Simulation summary

At the r²SCAN level, AsIn$_2$Sb (Pmc2$_1$) shows a volume of 32 Å³ per atom.
At the PET-OMAD-S (machine-learned potential) level, Se$_\text{As}$ in As$_2$BeK$_4$ (R$\bar{3}$m) (1/8 substitution) shows a substitution energy of -1.3 eV.
At the r2SCAN+rVV10 level, Co$_5$Ga$_4$Mg (P4/mmm) shows a density of states within about 0.2 eV of the Fermi level of 0.336 states/eV per atom.
According to LDA, Cu$_2$STe$_2$Zr (C2/m) has a calculated band gap of 0.3 eV.
According to r²SCAN, As$_2$CsInMg (C2/m) (remark: doubtful) has a hole mass (harmonic mean over directions) of 0.952 m_e.
According to HSEsol, Zn$_\text{Pt}$ in Mo$_5$NbPt$_2$ (P$\bar{4}$m2) (1/8 substitution) has a density of states within about 0.4 eV of the Fermi level of 0.696 states/eV per atom.
At the HSE06 level, the (10-10) surface of Y2Rh3Si (P63/mmc) (9.5 Å film) (remark: doubtful: it includes the strain energy of another functional's geometry) shows a surface energy of 1.7 J/m².
At the r²SCAN level, V$_\text{Ru}^{×}$ (next to 8 Ru and 4 Ta) in CoRu$_5$Ta$_2$ (P4/mmm) (32-atom supercell, referenced to the pure elements) shows a defect formation energy of 2.5 eV.
At the r²SCAN level, Zn$_\text{Hg}$ (site 1 of 3) in Cd$_5$Hg$_3$Se$_4$Te$_4$ (Pm) (1/6 substitution) shows a lattice constant a of 7.332 Å, a lattice constant b of 4.478 Å, a lattice constant c of 15.45 Å, a mean distance from the doped site to its 4 nearest neighbours of 2.559 Å and a change in volume per atom of -1.529 %.
At the GGA-PBEsol level, Nb$_\text{Cd}$ in chalcopyrite As$_2$CdGe (1/10 substitution) shows a net spin moment of the cell of 1.074 μB and a largest spin moment on one atom of 0.517 μB.
At the BEEF-vdW level, a neutral Mo vacancy (site 2 of 2) in Mo2Ir3Rh3 (P-6m2) (24-atom cell, from the pure elements) (remark: doubtful: it includes the strain energy of another functional's geometry) shows a defect formation energy of 2.2 eV.
At the r²SCAN level, hexagonal BiK$_3$ (P6$_3$/mmc) shows a lattice constant a of 6.174 Å and a lattice constant c of 10.96 Å. Measurements on it find a = 6.191 Å (Na3As type, low-temperature phase, below 673 K).
According to AM05, Hg$_\text{Li}$ (site 3 of 4) in Cl$_5$CuLi$_4$ (R3m) (1/16 substitution) (remark: doubtful: the moment doesn't fit the electron count, so bands are partly filled on this k-mesh) has a calculated widest gap near the Fermi level of 1.881 eV and a calculated gap between filled and empty levels of 0.000 eV.
According to GGA-PBEsol, a (110)-oriented surface of HfP$_2$Sc (I4$_1$/amd) (film thickness 9.2 Å) has a density of states within about 0.2 eV of the Fermi level of 0.345 states/eV per atom.
At the AM05 level, the (100) surface of NaLaTiO4 (P4/nmm) (9.4 Å film) (remark: doubtful: it includes the strain energy of another functional's geometry) shows a surface energy of 0.9 J/m².
At the GGA-PBEsol level, a (11$\bar{2}$0)-oriented surface of CdEuPb (P6$_3$mc) (film thickness 7.5 Å) shows a net moment of 2.4 μB per atom.
At the GGA-PBEsol level, the (100) surface of Ir3Co (Imm2) (5.4 Å film) shows a mean distance to the nearest neighbour of 2.514 Å, a distance between the film's outermost nuclei of 3.889 Å and a shortest distance between two atoms of 2.478 Å.
At the PET-MAD-S 1.6 (machine-learned potential) level, Fr2VOF5 (I4mm) shows a lowest optical phonon at the zone centre (negative if imaginary) of 49.93 cm⁻¹.
According to LDA, a (100)-oriented surface of HgS$_3$Zn$_2$ (Imm2) (film thickness 7.8 Å) (remark: doubtful: it includes the strain energy of another functional's geometry) has a surface energy of 0.6 J/m².
According to r²SCAN, a (100)-oriented surface of Au$_2$Mg$_2$Y (I4/mmm) (film thickness 8.1 Å) has a mean distance to the nearest neighbour of 2.753 Å, a distance between the film's outermost nuclei of 6.583 Å and a shortest distance between two atoms of 2.613 Å.
At the mBJ level, LiSrCrF6 (P312) shows a calculated widest gap near the Fermi level of 5.274 eV and a calculated gap between filled and empty levels of 5.274 eV.
According to r²SCAN, a slab cut parallel to the (001) plane of F$_2$Fe (t ≈ 10 Å, outermost F atoms replaced with Cl) (remark: doubtful: the result may owe much to the strain of another method's geometry) has an ionization potential of 5.7 eV.
At the GW (G0W0@r2SCAN) level, S$_2$SnSr (Pmn2$_1$) shows a calculated smallest direct gap of 1.006 eV.
At the r2SCAN+SOC level, the (11-20) surface of BaCuZn2 (R-3m) (6.4 Å film) (remark: doubtful: it includes the strain energy of another functional's geometry) shows a surface energy of 0.8 J/m².